Computed values

Within DFT-PBEsol, a (101) slab of AuTa (~12 Å thick ({111} of the parent cubic lattice), outermost Ta replaced by V) is found to have a D(E) averaged from about 0.2 eV below to about 0.2 eV above EF of 1.082 states/eV per atom, a spin polarization near the Fermi level of 15.59 % and a maximum local spin moment of 1.982 μB. monoclinic TaHf3S2Se6 (P2/m, no. 10) was studied in rVV10, where its lowest optical-branch frequency at the BZ center (negative for an imaginary mode) equals 46.52 cm-1. Within DFT-r2SCAN, the (010) surface of Fe3B4 (Immm) (5.9 Å film) is found to have a magnetic moment per atom of 0.67 μB per atom. Within PET-OMAD-S+D3(BJ) (machine-learned potential), a neutral Te vacancy (site 6 of 6) in Mg3Cd2HgTe6 (Cm) (36-atom cell, from the pure elements) is found to have a defect formation energy of 2.89 eV. Within DFT-r2SCAN, hexagonal SnAlTi4C2 (P-6m2, no. 187) is found to have a D(E) averaged from about 0.4 eV below to about 0.4 eV above EF of 0.401 states/eV per atom. Within DFT-PBEsol, a (100) slab of SnNiSc (ca. 10 Å thick, outermost tin exchanged for indium) is found to have a D(E) averaged from about 0.2 eV below to about 0.2 eV above EF of 0.688 states/eV per atom. Pb(In) (site 1 of 2) in tetragonal In4Cu15 (P4/mmm, no. 123) (doped with 12.5% lead) was studied in DFT-PBEsol (remark: doubtful), where its D(E) averaged from about 0.4 eV below to about 0.4 eV above EF equals 0.338 states/eV per atom. the (110) cubic Li2NaSb surface (Fm-3m, no. 225) (film thickness 16.7 Å) was studied in DFT-r2SCAN, where its specific surface energy equals 0.55 J/m². The (010) surface of Bi3InS6 (P21/m) (6.0 Å film) was studied in HSEsol, where its ionization potential (IP) equals 6.22 eV. Within DFT-r2SCAN, the (11-20) surface of Zr2S3 (R-3) (6.1 Å film) is found to have a ⟨dNN⟩ of 2.485 Å, a distance between the top and bottom atomic planes of the slab of 4.576 Å and a shortest nearest-neighbor distance of 2.446 Å. Within BEEF-vdW, monoclinic TiNb5C6 (C2/m, no. 12) is found to have a D(E) averaged from about 0.4 eV below to about 0.4 eV above EF of 0.348 states/eV per atom. Within DFT-r2SCAN, Vac(Pt)^× (site 1 of 5) in tetragonal GaPt12Y3 (P4/mmm, no. 123) (32-atom supercell, elemental reference states) is found to have a defect formation energy of 1.73 eV. A (001) film of ThC (about 8 Å thick, with Y for the outermost Th) was studied in DFT-r2SCAN, where its D(E) averaged from about 0.2 eV below to about 0.2 eV above EF equals 0.820 states/eV per atom. Within optB86b-vdW, a neutral Pb vacancy in K2PbSeTe (P21/m) (40-atom cell, from the pure elements) (remark: doubtful: it includes the strain energy of another functional's geometry) is found to have a defect formation energy of 2.52 eV. Within BEEF-vdW, La3Ru2Zn9 (C2/m) is found to have a D(E) averaged from about 0.4 eV below to about 0.4 eV above EF of 0.656 states/eV per atom. Within SCAN, Be26AsTe27 (F-43m) (remark: doubtful) is found to have a maximum local spin moment of 0.107 μB.